Simulation summary

According to PBEsol on r²SCAN geometries, interstitially incorporated Co in amorphous Ta2O5 (in charge state +1, E_F = (E_VBM + E_CBM)/2, averaged over the most favourable site per cell) (remark: not checked against measurements; a learned potential made the glass) has a solution energy (against bulk Co) of 0.97 eV and a solution energy (against a free Co atom) of -4.85 eV. According to rev-vdW-DF2//r²SCAN+rVV10, the reaction Sc(OH)2* + F* + H2O(g) → Sc(OH)3* + HF(g) at a top Sc atom (originally bonded to 5 F) on five-coordinate site of ScF3(100) (1.62 nm² surface cell) (remark: not checked against measurements; includes a rearrangement of the surface) has a reaction energy of the ligand's uptake of 0.58 eV. According to HSE06, a manganese dopant on a titanium site in rhombohedral barium metatitanate (R3m, no. 160) (remark: the carriers may be the host's own; a charge may not be stable; this method missed its lab check) has a lowest stable charge of -3 e. According to G0W0@ωB97X-D3(BJ)//ωB97X-D3(BJ), gaseous SeCl(NHMe) (name: chloro(methylamido)selenium) has a binding energy of occupied level 7 (counted from the highest, with levels of like energy grouped) of 15.3 eV, a binding energy of occupied level 8 (counted from the highest, with levels of like energy grouped) of 15.7 eV and a binding energy of occupied level 9 (counted from the highest, with levels of like energy grouped) of 17.0 eV. At the PBEsol ΔSCF on r²SCAN+rVV10 geometries level, a Cl atom (bonded to Ta; accepting 2 H bonds from O; one of 3 alike) of intact adsorbed TaCl5 on hydroxylated monoclinic ZrO2(-111), with 4.5 bridging OH per nm² (coverage 0.75 per nm²) (remark: its lab check passed, but had no case like this; a bond of the surface opens) shows a core-level Cl 2p3/2 binding energy (from the vacuum level of the adsorbate-free surface, calibrated to one measured line) of 203.70 eV. At the r²SCAN on HSE06 geometries level, a cobalt dopant on an aluminum site in wurtzite aluminium nitride (P63mc, no. 186) (charge 0, spin 2, about Cs symmetry, nucleus: Al with 4 N at 1.88 to 1.90 Å, 3.12 Å from the atom with the most spin, mean of 2 alike) (remark: the isotropic part lacks core polarization) shows an isotropic ²⁷Al hyperfine coupling a of 1.30 MHz and an axial ²⁷Al hyperfine coupling b (A∥ = a + 2b) of 0.65 MHz. At the rev-vdW-DF2//r²SCAN+rVV10 level, the etch step (*C)2SiF2 + HF(g) + H2O(g) → (*C)SiF3 + *CH + H2O(g) (HF breaking the Si-C back bond, with H2O as the proton's relay; once the site has reacted with 1 HF) on (0001) face of 4H-SiC with one hydrogen atom bonded to every surface silicon atom (0.98 nm² surface cell) (remark: not checked against measurements; on the hexagonally stacked one of this polytype's two terraces; other bonds change too) shows a reaction energy (from the separated reactants to the separated products) of -0.56 eV and a reaction energy (from the separated reactants to the adsorbed products, before desorption) of -0.69 eV. At the r2SCAN level, migration of the helium interstitial in θ-aluminum(III) oxide (path: the lowest for long-range travel along one line, charge 0) (remark: not checked against measurements) shows a migration barrier at a hydrostatic volume change of -1.5% of 0.897 eV, a migration barrier at a hydrostatic volume change of +1.5% of 0.807 eV, a migration barrier at +2% biaxial strain in the (001) plane of 0.727 eV, a migration barrier at -1% strain under uniaxial stress along [100] of 0.870 eV and a migration barrier at +1% strain under uniaxial stress along [100] of 0.828 eV. According to PBEsol on HSE06 geometries, a technetium dopant on a magnesium site in periclase (magnesium monoxide) (charge +1, spin 1, about D4h symmetry, nucleus: Mg with 6 O at 2.07 to 2.14 Å, 3.02 Å from the atom with the most spin, mean of 8 alike) has a quadrupole coupling eQVzz/h of ²⁵Mg of -1.41 MHz and a net spin on the atom (in its Voronoi cell) of 0.004 electrons. At the PBEsol level, the band of the torsion of OH bonded to Si (one mode per cell) at the reacting site after the step O-HfBr3* + H → O-HfBr2* + HBr (earlier: HfBr4 binds at O-H and loses Br as HBr) on (101)-oriented alpha-cristobalite SiO2 with 4.9 Q3 Si-OH surface sites per nm² (cell area 1.6 nm²) (remark: such values missed their lab check in r2SCAN+rVV10; the product may have lower forms) shows a harmonic wavenumber of 489 cm-1. According to DD-PBE0 on HSE06 geometries, a scandium dopant on a germanium site in rutile germanium(IV) oxide (P42/mnm, no. 136) (charge 0, spin 1/2, about Cs symmetry, nucleus: O with 2 Ge at 1.95 to 1.97 Å and 1 Sc at 2.16 Å, with the most spin) has an isotropic ¹⁷O hyperfine coupling a of -50.8 MHz, an axial ¹⁷O hyperfine coupling b (A∥ = a + 2b) of -120 MHz, a quadrupole coupling eQVzz/h of ¹⁷O of -11.6 MHz and a net spin on the atom (in its Voronoi cell) of 0.784 electrons. At the r2SCAN level, an O atom (bonded to 2 In and 1 Ga; 2.58 Å from the defect) at interstitial H (charge +1; as a hydroxyl; nearest metals In at 2.6 Å, In at 2.7 Å, In at 2.7 Å, Ga at 2.8 Å and In at 3.0 Å) in amorphous In-Ga-Zn-O (In:Ga:Zn = 3:2:1) (remark: not checked against measurements; a learned potential made the glass; without the cell's charged background, about 0.2 eV higher per unit of positive charge; with the core hole its sign may differ) shows an initial-state O 1s binding-energy shift (relative to its element's mean in the defect-free film) of -0.18 eV and an initial-state O 1s binding-energy shift (relative to the same atom without the defect) of 0.25 eV. According to r²SCAN-D4/SMD//B3LYP-D4, the aqueous oxidation of the Si-Si bond of SiH(OSiH3)2-SiH3 (a cluster model of silicon's native oxide) by ClO⁻ (3 further explicit waters, etchant at 1 mol/L, multistep oxidation) (remark: this method missed its lab check) has a Gibbs energy of the reactant complex relative to the separated reactants (25 °C) of 31.9 kJ/mol, a Gibbs energy of the first transition state relative to the separated reactants (Si-O forms, 25 °C) of 35.1 kJ/mol, a Gibbs energy of the intermediate relative to the separated reactants (adduct, 25 °C) of 11.6 kJ/mol, a Gibbs energy of the second transition state relative to the separated reactants (Si-O forms, Si-Si breaks and O-Cl breaks, 25 °C) of 7.3 kJ/mol and a Gibbs energy of the product complex relative to the separated reactants (25 °C) of -485.8 kJ/mol. According to r²SCAN+rVV10, the band of the rock of CH3 bonded to Mo and Si (mixed with the rock of CH3 bonded to Si; the highest in wavenumber of 3 such; one mode per cell) at the reacting site after the step SiMe3(NMe2) → SiMe3* + NMe2* on clean Mo(110) (cell area 1.1 nm²) (remark: such values missed their lab check in r2SCAN+rVV10; the product may have lower forms) has a harmonic wavenumber of 848 cm-1 and a harmonic wavenumber with D in place of H of 684 cm-1. At the r2SCAN level, B at the Σ19 (116)[1-10] symmetric tilt grain boundary in bcc W (one solute atom per 0.62 nm²) (remark: only its sign was checked against measurements) shows a Rice-Wang change in the work of separation per solute atom (negative if embrittling) (solute at its most stable site on either fracture surface) of 0.12 eV and a change in the work of separation per area (solute at its most stable site on either fracture surface) of 0.03 J/m². At the HSE06 level, Fe on Hf's site in HfSiO4 (I41/amd) (charge +1, spin 7/2, about C1 symmetry, nucleus: O with 1 Si at 1.66 Å and 1 Hf at 2.13 Å, 2.82 Å from the atom with the most spin) shows a principal ¹⁷O hyperfine value (smallest in size) of 8.80 MHz, a principal ¹⁷O hyperfine value (middle in size) of 9.33 MHz, a principal ¹⁷O hyperfine value (largest in size) of -39.3 MHz and a core-polarization part of the isotropic ¹⁷O hyperfine coupling of 13.4 MHz. According to PBEsol on r²SCAN geometries, Sn substituted at the W position in non-crystalline WSi2 (averaged over the different sites) (remark: not checked against measurements; a learned potential made the glass) has a substitution energy (against bulk Sn and bulk W) of 2.51 eV. According to rev-vdW-DF2, an ordered monolayer of the carboxylic acid C9H18O2 (R-COOH → RCOO* + ½ H2, R = octyl) on adsorbate-free NiAl(110) (remark: this kind of calculation missed its lab check) has a packing density with the lowest energy per molecule (out of 3.46 and 4.33) of 4.33 molecules/nm². At the PBEsol ΔSCF on r²SCAN+rVV10 geometries level, a surface O atom (bonded to 3 Hf, and to W of the adsorbate; 1.2 Å below the adsorbate-free surface's top heavy atom) beside reacted W(NtBu)2(NMe2)2 (turned into C12H31N4OW (with OH from the slab, on Hf and O)) on hydroxylated monoclinic HfO2(-111) surface (2.3 terminal OH/nm², 2.3 bridging OH/nm²) (surface coverage 0.57 nm⁻²) (remark: its lab check passed, but had no case like this; other products may be lower) shows a core-level O 1s binding energy (from the vacuum level of the adsorbate-free surface, calibrated to one measured line) of 535.30 eV and a core-level O 1s binding-energy shift (relative to the substrate's own line) of -0.05 eV. According to ωB97M-V/SMD//B3LYP-D4, the aqueous cleavage of the Si-N bond of Si(NH2)3-NH2 (a cluster model of silicon nitride) by NH3 (3 further explicit waters, etchant at 1 mol/L, associative path) (remark: this method missed its lab check) has a Gibbs energy of the third intermediate relative to the separated reactants (adduct, 25 °C) of 58.2 kJ/mol and a Gibbs energy of the product complex relative to the separated reactants (25 °C) of 5.9 kJ/mol. According to r²SCAN with semicore states, a Ga atom (bonded to 4 O at 1.81 to 1.89 Å) in amorphous In-Ga-Zn-O (In:Ga:Zn = 1:2:1) (quenched sample no. 6, free of defects) (remark: such values missed their lab check; a learned potential made the glass) has a quadrupole coupling C_Q of ⁷¹Ga of 16.0 MHz. According to HSE06 ΔSCF on HSE06+D3(BJ) geometries, a Mo atom (bonded to 5 S at 2.35 to 2.39 Å; 2.3 Å from the defect's centre; 3.0 Å into the monolayer MoS2 from the other interface) at an S vacancy (charge 0; 1.5 Å into the monolayer MoS2 from the interface) in a stack of amorphous SiO2/monolayer MoS2 stack (remark: atoms' shifts narrowly missed their lab check; one small model of the interface; includes a wider rearrangement of the stack; atoms move off their sites) has a core-level Mo 3d binding-energy shift (relative to the same atom without the defect) of -0.11 eV. At the HSE06 on r²SCAN+rVV10 geometries level, GaN (wurtzite), Be content 12.5% and Ti content 12.5% of cation sites (stress-free, single Ga36Be6Ti6N48 special quasirandom structure, lowest-barrier path found without constraints for polarization reversal in 48 formula units) (remark: not checked against measurements) shows a switching barrier of 83.2 meV per formula unit. At the r²SCAN with semicore states level, an O atom (bonded to 4 In at 2.15 to 2.18 Å) in amorphous In-Ga-Zn-O (In:Ga:Zn = 4:1:1) (quenched sample no. 6, free of defects) (remark: such values missed their lab check; a learned potential made the glass) shows a quadrupole coupling C_Q of ¹⁷O of 2.34 MHz.